## Q³ α-cristobalite SiO2(101) surface (4.9 SiOH nm⁻²), band of the O-H stretch of weakly hydrogen-bonded OH bonded to Si (one mode per cell) at the reacting site before the step O-MoCl4* + SiH4 → O-MoHCl3* + SiH3Cl (earlier: MoCl5 binds at O-H and loses Cl as HCl), 1.6 nm² cell
rev-vdW-DF2 results
bond length averaged over the stretching bonds: 0.979 Å